Computed values

CH2CHCHCO adsorbed on Rh(211)
functional: detailed balance with unit sticking on rev-vdW-DF2
remark: this method missed its lab check on binding energies
log10 of the thermal desorption rate constant k_des in s⁻¹ at 200 °C: -14.1
log10 of the thermal desorption rate constant k_des in s⁻¹ at 300 °C: -8.3
log10 of the thermal desorption rate constant k_des in s⁻¹ at 400 °C: -4.3

CO2 adsorbed on Al-terminated θ-CuAl2(001)
functional: detailed balance with unit sticking on r2SCAN+rVV10//rev-vdW-DF2
remark: the same calculation in rev-vdW-DF2 missed its lab check on binding energies
log10 of the thermal desorption rate constant k_des in s⁻¹ at 200 °C: -1.4
log10 of the thermal desorption rate constant k_des in s⁻¹ at 300 °C: 1.7
log10 of the thermal desorption rate constant k_des in s⁻¹ at 400 °C: 3.9

SiHCl₃ on Si/Ti-terminated Ti₅Si₃(0001)
functional: detailed balance with unit sticking on rev-vdW-DF2
remark: this method missed its lab check on binding energies; the program warned about an electronic state
log10 of the thermal desorption rate constant k_des in s⁻¹ at 200 °C: -10.5
log10 of the thermal desorption rate constant k_des in s⁻¹ at 300 °C: -5.7
log10 of the thermal desorption rate constant k_des in s⁻¹ at 400 °C: -2.4

HCl adsorbed on Al/Rh-terminated RhAl(110)
functional: detailed balance with unit sticking on optB88-vdW//rev-vdW-DF2
remark: the same calculation in rev-vdW-DF2 missed its lab check on binding energies; some starts fell apart, so it may be short-lived
log10 of the thermal desorption rate constant k_des in s⁻¹ at 200 °C: 10.9
log10 of the thermal desorption rate constant k_des in s⁻¹ at 300 °C: 11.4
log10 of the thermal desorption rate constant k_des in s⁻¹ at 400 °C: 11.6

atomic Cl adsorbed on Si-terminated C49-TiSi2(021) (axes a < c < b)
functional: detailed balance with unit sticking on RPBE//rev-vdW-DF2
remark: the same calculation in rev-vdW-DF2 missed its lab check on binding energies
log10 of the thermal desorption rate constant k_des in s⁻¹ at 200 °C: -19.5
log10 of the thermal desorption rate constant k_des in s⁻¹ at 300 °C: -13.6
log10 of the thermal desorption rate constant k_des in s⁻¹ at 400 °C: -9.5

atomic Cl adsorbed on Ni(111)
functional: detailed balance with unit sticking on RPBE//rev-vdW-DF2
remark: the same calculation in rev-vdW-DF2 missed its lab check on binding energies
log10 of the thermal desorption rate constant k_des in s⁻¹ at 200 °C: -17.5
log10 of the thermal desorption rate constant k_des in s⁻¹ at 300 °C: -11.9
log10 of the thermal desorption rate constant k_des in s⁻¹ at 400 °C: -8.0

HI(ads) on W(110)
functional: detailed balance with unit sticking on r2SCAN+rVV10//rev-vdW-DF2
remark: the same calculation in rev-vdW-DF2 missed its lab check on binding energies
log10 of the thermal desorption rate constant k_des in s⁻¹ at 200 °C: 5.0
log10 of the thermal desorption rate constant k_des in s⁻¹ at 300 °C: 6.7
log10 of the thermal desorption rate constant k_des in s⁻¹ at 400 °C: 7.9

CH₃F adsorbed on the (010) surface of NiSi with mixed Ni/Si termination (lattice parameters b < a < c)
functional: detailed balance with unit sticking on r2SCAN+rVV10//rev-vdW-DF2
remark: the same calculation in rev-vdW-DF2 missed its lab check on binding energies
log10 of the thermal desorption rate constant k_des in s⁻¹ at 200 °C: 11.6
log10 of the thermal desorption rate constant k_des in s⁻¹ at 300 °C: 11.9
log10 of the thermal desorption rate constant k_des in s⁻¹ at 400 °C: 12.1

SiH3I adsorbed on Si-terminated ZrSi2(021) (axes c < a < b)
functional: detailed balance with unit sticking on rev-vdW-DF2
remark: this method missed its lab check on binding energies
log10 of the thermal desorption rate constant k_des in s⁻¹ at 200 °C: 10.7
log10 of the thermal desorption rate constant k_des in s⁻¹ at 300 °C: 11.6
log10 of the thermal desorption rate constant k_des in s⁻¹ at 400 °C: 12.2

CH₂CHOH(ads) on Mo(110)
functional: detailed balance with unit sticking on RPBE//rev-vdW-DF2
remark: the same calculation in rev-vdW-DF2 missed its lab check on binding energies
log10 of the thermal desorption rate constant k_des in s⁻¹ at 200 °C: 9.3
log10 of the thermal desorption rate constant k_des in s⁻¹ at 300 °C: 10.8
log10 of the thermal desorption rate constant k_des in s⁻¹ at 400 °C: 11.9

SiHCl₃ bound to the Si-terminated (210) face of TiSi (unit cell with b < c < a)
functional: detailed balance with unit sticking on rev-vdW-DF2
remark: this method missed its lab check on binding energies; some starts fell apart, so it may be short-lived
log10 of the thermal desorption rate constant k_des in s⁻¹ at 200 °C: 1.7
log10 of the thermal desorption rate constant k_des in s⁻¹ at 300 °C: 4.3
log10 of the thermal desorption rate constant k_des in s⁻¹ at 400 °C: 6.1

AlClF2 adsorbed on Al-terminated γ-TiAl(110)
functional: detailed balance with unit sticking on r2SCAN+rVV10//rev-vdW-DF2
remark: the same calculation in rev-vdW-DF2 missed its lab check on binding energies; the slab's lower magnetic state isn't used
log10 of the thermal desorption rate constant k_des in s⁻¹ at 200 °C: -8.5
log10 of the thermal desorption rate constant k_des in s⁻¹ at 300 °C: -4.1
log10 of the thermal desorption rate constant k_des in s⁻¹ at 400 °C: -1.0

SiClI₃ adsorbed at the (011) face of PtSi with Si termination (axis convention b < a < c)
functional: detailed balance with unit sticking on rev-vdW-DF2
remark: this method missed its lab check on binding energies; a pose with a barely broken bond is lower; some starts fell apart, so it may be short-lived
log10 of the thermal desorption rate constant k_des in s⁻¹ at 200 °C: 10.5
log10 of the thermal desorption rate constant k_des in s⁻¹ at 300 °C: 11.6
log10 of the thermal desorption rate constant k_des in s⁻¹ at 400 °C: 12.3

CH₃Cl adsorbate on a Sc/Si-terminated ScSi(010) slab (bulk axes c < a < b)
functional: detailed balance with unit sticking on rev-vdW-DF2
remark: this method missed its lab check on binding energies; the program warned about an electronic state
log10 of the thermal desorption rate constant k_des in s⁻¹ at 200 °C: 8.8
log10 of the thermal desorption rate constant k_des in s⁻¹ at 300 °C: 9.8
log10 of the thermal desorption rate constant k_des in s⁻¹ at 400 °C: 10.4

AlH(CH₃)Cl on Al-terminated Al₃Ta(110)
functional: detailed balance with unit sticking on rev-vdW-DF2
remark: this method missed its lab check on binding energies
log10 of the thermal desorption rate constant k_des in s⁻¹ at 200 °C: -3.0
log10 of the thermal desorption rate constant k_des in s⁻¹ at 300 °C: 0.6
log10 of the thermal desorption rate constant k_des in s⁻¹ at 400 °C: 3.1

Hdmpd adsorbed on Ru(10-15), Hdmpd: 2,4-dimethyl-1,3-pentadiene
functional: detailed balance with unit sticking on r2SCAN+rVV10//rev-vdW-DF2
remark: the same calculation in rev-vdW-DF2 missed its lab check on binding energies
log10 of the thermal desorption rate constant k_des in s⁻¹ at 200 °C: -20.1
log10 of the thermal desorption rate constant k_des in s⁻¹ at 300 °C: -13.3
log10 of the thermal desorption rate constant k_des in s⁻¹ at 400 °C: -8.6

cyclic CH(SiCl₃)CHCHCHCH adsorbed on the Si-terminated (101̄1) surface of hexagonal MoSi₂
functional: detailed balance with unit sticking on r2SCAN+rVV10//rev-vdW-DF2
remark: the same calculation in rev-vdW-DF2 missed its lab check on binding energies
log10 of the thermal desorption rate constant k_des in s⁻¹ at 200 °C: 2.9
log10 of the thermal desorption rate constant k_des in s⁻¹ at 300 °C: 5.6
log10 of the thermal desorption rate constant k_des in s⁻¹ at 400 °C: 7.5

SiBr3N(CH3)2 adsorbed on Si-terminated Mo5Si3(110)
functional: detailed balance with unit sticking on rev-vdW-DF2
remark: this method missed its lab check on binding energies
log10 of the thermal desorption rate constant k_des in s⁻¹ at 200 °C: 11.7
log10 of the thermal desorption rate constant k_des in s⁻¹ at 300 °C: 12.8
log10 of the thermal desorption rate constant k_des in s⁻¹ at 400 °C: 13.5

Mo(PF₃)₆ on Si-terminated Mo₃Si(110)
functional: detailed balance with unit sticking on optB88-vdW//rev-vdW-DF2
remark: the same calculation in rev-vdW-DF2 missed its lab check on binding energies
log10 of the thermal desorption rate constant k_des in s⁻¹ at 200 °C: 11.5
log10 of the thermal desorption rate constant k_des in s⁻¹ at 300 °C: 12.6
log10 of the thermal desorption rate constant k_des in s⁻¹ at 400 °C: 13.4

vtms adsorbed on Cu(111), vtms: vinyltrimethylsilane, SiC5H12
functional: detailed balance with unit sticking on optB88-vdW//rev-vdW-DF2
remark: the same calculation in rev-vdW-DF2 missed its lab check on binding energies
log10 of the thermal desorption rate constant k_des in s⁻¹ at 200 °C: 10.7
log10 of the thermal desorption rate constant k_des in s⁻¹ at 300 °C: 11.8
log10 of the thermal desorption rate constant k_des in s⁻¹ at 400 °C: 12.6

TaF5 adsorbed on N-terminated ε-TaN(10-11)
functional: detailed balance with unit sticking on optB88-vdW//rev-vdW-DF2
remark: the same calculation in rev-vdW-DF2 missed its lab check on binding energies; some starts fell apart, so it may be short-lived
log10 of the thermal desorption rate constant k_des in s⁻¹ at 200 °C: -18.2
log10 of the thermal desorption rate constant k_des in s⁻¹ at 300 °C: -11.9
log10 of the thermal desorption rate constant k_des in s⁻¹ at 400 °C: -7.5

AlHI2 adsorbed on Al/Co-terminated CoAl(110)
functional: detailed balance with unit sticking on RPBE//rev-vdW-DF2
remark: the same calculation in rev-vdW-DF2 missed its lab check on binding energies; an adsorbate has partly split; some starts fell apart, so it may be short-lived
log10 of the thermal desorption rate constant k_des in s⁻¹ at 200 °C: -4.8
log10 of the thermal desorption rate constant k_des in s⁻¹ at 300 °C: -0.9
log10 of the thermal desorption rate constant k_des in s⁻¹ at 400 °C: 1.7

Al(Me-amd)Cl2 adsorbed on Al/Ni-terminated NiAl(110), Me-amd: N,N'-dimethylacetamidinate
functional: detailed balance with unit sticking on optB88-vdW//rev-vdW-DF2
remark: the same calculation in rev-vdW-DF2 missed its lab check on binding energies
log10 of the thermal desorption rate constant k_des in s⁻¹ at 200 °C: 2.7
log10 of the thermal desorption rate constant k_des in s⁻¹ at 300 °C: 5.6
log10 of the thermal desorption rate constant k_des in s⁻¹ at 400 °C: 7.6

SiBr₂ on Si-terminated NbSi₂(101̄2)
functional: detailed balance with unit sticking on optB88-vdW//rev-vdW-DF2
remark: the same calculation in rev-vdW-DF2 missed its lab check on binding energies
log10 of the thermal desorption rate constant k_des in s⁻¹ at 200 °C: -3.6
log10 of the thermal desorption rate constant k_des in s⁻¹ at 300 °C: -0.1
log10 of the thermal desorption rate constant k_des in s⁻¹ at 400 °C: 2.4

Hacac adsorbed on Ir(111), Hacac: acetylacetone (enol)
functional: detailed balance with unit sticking on r2SCAN+rVV10//rev-vdW-DF2
remark: the same calculation in rev-vdW-DF2 missed its lab check on binding energies
log10 of the thermal desorption rate constant k_des in s⁻¹ at 200 °C: -1.3
log10 of the thermal desorption rate constant k_des in s⁻¹ at 300 °C: 2.2
log10 of the thermal desorption rate constant k_des in s⁻¹ at 400 °C: 4.7

Al(CH3)BrCl adsorbed on Al/Sc-terminated Al3Sc(111)
functional: detailed balance with unit sticking on RPBE//rev-vdW-DF2
remark: the same calculation in rev-vdW-DF2 missed its lab check on binding energies; some starts fell apart, so it may be short-lived
log10 of the thermal desorption rate constant k_des in s⁻¹ at 200 °C: 8.2
log10 of the thermal desorption rate constant k_des in s⁻¹ at 300 °C: 9.7
log10 of the thermal desorption rate constant k_des in s⁻¹ at 400 °C: 10.7

SiCl₂ adsorbed on CsCl-type RuSi(110) with Ru/Si termination
functional: detailed balance with unit sticking on r2SCAN+rVV10//rev-vdW-DF2
remark: the same calculation in rev-vdW-DF2 missed its lab check on binding energies
log10 of the thermal desorption rate constant k_des in s⁻¹ at 200 °C: -12.9
log10 of the thermal desorption rate constant k_des in s⁻¹ at 300 °C: -7.7
log10 of the thermal desorption rate constant k_des in s⁻¹ at 400 °C: -4.1

CH₃NH₂ on Al/Ir-terminated IrAl(110)
functional: detailed balance with unit sticking on r2SCAN+rVV10//rev-vdW-DF2
remark: the same calculation in rev-vdW-DF2 missed its lab check on binding energies
log10 of the thermal desorption rate constant k_des in s⁻¹ at 200 °C: 3.9
log10 of the thermal desorption rate constant k_des in s⁻¹ at 300 °C: 6.1
log10 of the thermal desorption rate constant k_des in s⁻¹ at 400 °C: 7.6

I2 on Si-terminated NiSi₂(111)
functional: detailed balance with unit sticking on optB88-vdW//rev-vdW-DF2
remark: the same calculation in rev-vdW-DF2 missed its lab check on binding energies
log10 of the thermal desorption rate constant k_des in s⁻¹ at 200 °C: 5.5
log10 of the thermal desorption rate constant k_des in s⁻¹ at 300 °C: 7.1
log10 of the thermal desorption rate constant k_des in s⁻¹ at 400 °C: 8.3

C₆H₆(ads) on Co(0001)
functional: detailed balance with unit sticking on rev-vdW-DF2
remark: this method missed its lab check on binding energies
log10 of the thermal desorption rate constant k_des in s⁻¹ at 200 °C: -1.2
log10 of the thermal desorption rate constant k_des in s⁻¹ at 300 °C: 1.8
log10 of the thermal desorption rate constant k_des in s⁻¹ at 400 °C: 3.9

SiCl₃I on Co/Si-terminated CoSi(100)
functional: detailed balance with unit sticking on rev-vdW-DF2
remark: this method missed its lab check on binding energies
log10 of the thermal desorption rate constant k_des in s⁻¹ at 200 °C: 6.5
log10 of the thermal desorption rate constant k_des in s⁻¹ at 300 °C: 8.2
log10 of the thermal desorption rate constant k_des in s⁻¹ at 400 °C: 9.4

SiCl3OC(CH3)(CHC(CH3)(O)) adsorbed on Si-terminated MnP-type RhSi(011) (axes b < a < c)
functional: detailed balance with unit sticking on rev-vdW-DF2
remark: this method missed its lab check on binding energies; a lower, chelated state may have been missed
log10 of the thermal desorption rate constant k_des in s⁻¹ at 200 °C: -2.6
log10 of the thermal desorption rate constant k_des in s⁻¹ at 300 °C: 1.2
log10 of the thermal desorption rate constant k_des in s⁻¹ at 400 °C: 3.8